Computed values

With PBE0@PBE, we obtain for cubic Ca₂AlSbO₆ (No. 225) a computed band gap of 5.30 eV.
Calculations on trigonal Ge₃S₄Te₂ (No. 156) (-0.5% biaxial strain in the (0001) plane) with r2SCAN+D3(BJ) yield a strain normal to the (0001) plane of 0.273 %.
Calculations on monoclinic Ti₃Co₂Ni (No. 15) with vdW-DF yield a density of states within about 0.4 eV of the Fermi level of 0.754 states/eV per atom.
Calculations on K2NiCoH6 (P-3m1) with DFT-r2SCAN yield an elastic constant C13 of 3.39 GPa, an elastic constant C33 of 196.2 GPa, an elastic constant C44 of 7.95 GPa, a largest spin moment on one atom of 0.872 μB, a Poisson's ratio (Hill average) of 0.268 and a longitudinal speed of sound in a polycrystal of 4.659 km/s.
Calculations on cubic LuPt₂Al (No. 225) (on the lattice of ScPt2Al) with DFT-r2SCAN yield a mean distance to the nearest neighbour of 2.750 Å and a mean distance from the Lu site to its 8 nearest neighbours of 2.750 Å.
Calculations on orthorhombic Ta₂OsIr₂NiZn₂ (No. 21) (C222 order) with DFT-PBEsol yield a formation energy of -0.36 eV/atom.
With DFT-PBEsol, we obtain for tetragonal MgCu₂TiO₄ (No. 82) a volume of 11.7 Å³/atom.
Calculations on tetragonal YTi₂As₃ (No. 139) with DFT-PBEsol yield a volume of 19.1 Å³/atom.
With SOGGA11, we obtain for monoclinic Nb₃SnGe₅ (No. 5) a density of states within about 0.2 eV of the Fermi level of 0.424 states/eV per atom.
Calculations on Gd2C (R-3m) with DFT-HSE06 yield a computed band gap of 0.00 eV.
Calculations on rhombohedral LuZnPO (No. 166) (+2.4% uniaxial strain along [0001], other dimensions held) with DFT-r2SCAN yield an energy relative to the unstrained cell of 5.212 meV/atom and a uniaxial stress, positive in tension of 4.509 GPa.
Calculations on orthorhombic Ir₅Si₃ (No. 65) with DFT-r2SCAN yield a formation energy of -0.42 eV/atom.